Computed values

Calculations on cubic MgAgZnSn (F$\bar{4}$3m) with PBEsol yield a density of 6.834 g/cm³, a mean distance to the nearest neighbour of 2.922 Å, a lattice constant a of 6.749 Å and a mean distance from the Zn site to its 8 nearest neighbours of 2.922 Å.
With r2SCAN, we obtain for trigonal NiTeSe (P3m1) (-1% uniaxial strain along [0001]) a density of states within about 0.2 eV of the Fermi level of 0.438 states/eV per atom and a mean Fermi velocity of 5.594 10⁵ m/s.
Calculations on tetragonal AgPbAs (P4$_2$/mmc) (at 3 GPa) with revPBE (remark: doubtful) yield a density of states within about 0.2 eV of the Fermi level of 0.264 states/eV per atom.
Calculations on In2PAs (Pm) with r2SCAN yield a transverse speed of sound in a polycrystal of 2.475 km/s and an elastic Debye temperature of 273.5 K.
In the lab, ZnSe (zincblende, F-43m) shows a static permittivity of 9.2. Calculations on wurtzite zinc selenide with PBEsol (remark: doubtful) yield a static dielectric constant of 10.
With PW91, we obtain for a 2D form of TaSnTe$_4$ (remark: doubtful) a density of states within about 0.2 eV of the Fermi level of 0.368 states/eV per atom.
Calculations on TiTa8AlC6 (P-6m2) with PBEsol yield a lattice constant a of 3.103 Å, a lattice constant c of 24.51 Å, a density of 12.95 g/cm³ and a mean distance to the nearest neighbour of 2.274 Å.
With SevenNet-0 (machine-learned potential), we obtain for trigonal YLuO$_3$ (P3m1) a lowest optical phonon at the zone centre (negative if imaginary) of 110.4 cm⁻¹.
With PBEsol, we obtain for trigonal MgCu$_3$O$_4$ (P3m1) a density of 5.115 g/cm³, a mean distance to the nearest neighbour of 1.932 Å, a lattice constant a of 3.175 Å, a lattice constant c of 10.37 Å and a mean distance from the Cu site to its 4 nearest neighbours of 1.944 Å.
Calculations on InGaAl2N4 (P1) with PBE yield a density of 5.050 g/cm³, a mean distance to the nearest neighbour of 1.949 Å, a lattice constant a of 5.609 Å, a lattice constant b of 5.610 Å and a lattice constant c of 6.512 Å.
Calculations on monoclinic Pt$_2$PdRuGe$_2$Si$_2$ (Pm) with PBEsol yield a density of states within about 0.2 eV of the Fermi level of 0.297 states/eV per atom.
As measured, Bi2Te3 (R-3m) has a formation enthalpy of -77.4 kJ/mol (298 K). With PET-OMat-S+D3(BJ) (machine-learned potential), we obtain for rhombohedral bismuth telluride (Bi$_2$Te$_3$) (R$\bar{3}$m) a formation energy of -0.2 eV per atom.
With PET-OMat-S (machine-learned potential), we obtain for monoclinic NiPt$_3$GeSi$_3$ (Pm) (-2.4% biaxial strain in the (010) plane) a volume of 15 Å³ per atom.
With PBEsol, we obtain for VS (Fm-3m) (remark: not the ground state) a largest spin moment on one atom of 1.447 μB.
Calculations on La2TiNbO7 (Ama2) with LDA yield a largest spin moment on one atom of 0.580 μB.
With PET-OMat-S+D3(BJ) (machine-learned potential), we obtain for trigonal ordered Hf$_{0.5}$Ti$_{0.5}$S$_2$ (P$\bar{3}$m1) an elastic constant C44 of 15.87 GPa and a Poisson's ratio (Hill average) of 0.218.